DFT results

compound & symmetry & system & functional & remark & E_f [eV] \\
\hline
CsRbTeSe & P3m1 & neutral vacancy on the Se sublattice (V_Se), 36-atom supercell, referenced to the pure elements & AM05 & doubtful: it includes the strain energy of another functional's geometry & 0.7 \\